Simulation summary

Task: estimate the r²SCAN result for the (100) face of Co4Ni8Cu intermetallic in No. 12 (3.9 Å thin film).
Answer: density of electronic states g(E) within roughly 0.2 eV on either side of the Fermi level 0.824 states/eV per atom, DOS spin polarization near EF -70.79 % and maximum local spin moment 2.136 μB

Task: estimate the PET-OMAD-S (machine-learned potential) result for Ta9Nb2 intermetallic in No. 12.
Answer: compression modulus 171 GPa

Q: What does r2SCAN+SOC give for V2W4CN5 in No. 156?
A: The density of electronic states g(E) within roughly 0.4 eV on either side of the Fermi level is 0.353 states/eV per atom.

Q: What does DFT-LDA give for the (101) face of Co5GeSi4 in No. 83 (9.7 Å thin film)?
A: The theoretical energy gap is 0.0 eV.

Experimentally, CdTe (F-43m) has a work function of 5.5 eV (approximate, p-type).
Task: estimate the r2SCAN+SOC result for the (001) face of cadmium telluride (CdTe) in No. 59 (13.8 Å thin film).
Answer: work function 4.5 eV

Task: estimate the MS-B86bl result for a neutral Y self-interstitial (Y_i) in Y3Pd2 intermetallic in No. 127 (supercell of 30 atoms) (remark: doubtful: a label or description may not fit the structure that was computed).
Answer: density of electronic states g(E) within roughly 0.4 eV on either side of the Fermi level 0.920 states/eV per atom

Task: estimate the RPA@r2SCAN result for Na2LiTeF in No. 123 (remark: doubtful: it includes the strain energy of another functional's geometry).
Answer: ΔE_mix vs. Pm-3m Na3TeF and Pm-3m Li3TeF 45.10 meV per atom

Q: What does DD-RSH-CAM give for a neutral Te vacancy (VTe) (4-fold site) in niobium cobalt telluride (NbCoTe2) in No. 156 (supercell of 36 atoms)?
A: The theoretical largest eigenvalue gap in the neighborhood of the Fermi level is 0.700 eV and the theoretical gap between the highest occupied and lowest unoccupied levels is 0.700 eV.

Task: estimate the HISS result for BaCaPb4 in Pnma.
Answer: density of electronic states g(E) within roughly 0.4 eV on either side of the Fermi level 0.379 states/eV per atom

Task: estimate the GGA-PBEsol result for MnFeIr4Ga8 in C2/m.
Answer: average volume per atom 15 Å^3/atom

Task: estimate the HSE result for MgMnAu2 in Fm-3m.
Answer: density of electronic states g(E) within roughly 0.2 eV on either side of the Fermi level 0.291 states/eV per atom, DOS spin polarization near EF -20.81 % and maximum local spin moment 4.535 μB

Task: estimate the r2SCAN+SOC result for Pb at the vanadium position (Pb_V) in L12 VCo3 (1 out of 8).
Answer: substitutional energy 3.2 eV

Task: estimate the r²SCAN result for a neutral Al vacancy (VAl) (site 2 of 3) in gallium aluminum nitride (GaAl3N4) in No. 2 (supercell of 32 atoms).
Answer: total magnetization of the cell 3.002 μB and maximum local spin moment 0.350 μB

Task: estimate the vdW-DF3-opt1 result for the (010) face of TaW2Mo intermetallic in No. 44 (6.7 Å thin film).
Answer: work function 4.9 eV

Task: estimate the GGA-PBEsol result for the (010) surface of La3NTeSe in P21/m (8.4 Å film).
Answer: work function 2.8 eV

Q: What does GGA-PBEsol give for a (001) film of Ca8Mg2Rh (about 13 Å thick (on the ordered crystal's own axes), with Li for the outermost Ca)?
A: The density of electronic states g(E) within roughly 0.2 eV on either side of the Fermi level is 0.861 states/eV per atom.

Q: What does HSE12 give for the (010) face of cobalt platinum germanide (CoPt2Ge4) in No. 12 (8.3 Å thin film)?
A: The density of electronic states g(E) within roughly 0.2 eV on either side of the Fermi level is 0.270 states/eV per atom.

Q: What does PET-MAD-S 1.6 (machine-learned potential) give for Pd5Ag4 in I4/mmm?
A: The formation energy is 0.0 eV/atom.

Q: What does DFT-LDA give for a neutral Sn-on-Cl antisite in RbSnCl3 in R-3 (30-atom cell, from the pure elements) (remark: doubtful: it includes the strain energy of another functional's geometry)?
A: The ΔEf is 4.8 eV.

Q: What does GGA-PBEsol give for the (11-20) surface of YCuS2 in P3m1 (3.9 Å film)?
A: The surface energy is 0.6 J/m2.

Task: estimate the GGA-PBEsol result for a neutral Au self-interstitial (Au_i) in yttrium gold silicide (YAu2Si2) in No. 139 (25-atom supercell, elemental reference states).
Answer: ΔEf 2.4 eV

Task: estimate the vdW-DF result for the (110) face of Rh5CoAl4 intermetallic in No. 123 (6.3 Å thin film).
Answer: net spin moment 0.3 μB per atom

Q: What does PET-OMat-S (machine-learned potential) give for a neutral Al-on-Hf antisite (6-fold site) in Hf3AlN2 in P63/mmc (48-atom cell, from the pure elements)?
A: The ΔEf is 2.6 eV.

Task: estimate the optB86b-vdW result for the (11-20) face of ScZnIn intermetallic in No. 186 (8.9 Å thin film) (remark: doubtful: it includes the strain energy of another functional's geometry).
Answer: surface energy 1.4 J/m2